Ag2Zn3Al2 (space group C2/m) by r²SCAN → permittivity at 633 nm (ε1) -23, permittivity at 633 nm (ε2) 29
Li$_{2}$ScHfPd$_{2}$In$_{2}$ (space group P-4m2) by r²SCAN → permittivity at 633 nm (ε1) 9.0, permittivity at 633 nm (ε2) 23
Ba$_{2}$Nb$_{5}$O$_{9}$ (space group P4/mmm) by r²SCAN → permittivity at 633 nm (ε1) 3.5, permittivity at 633 nm (ε2) 8.2
Hf2MnPd (space group P4/mmm) by r²SCAN → permittivity at 633 nm (ε1) 5.6, permittivity at 633 nm (ε2) 21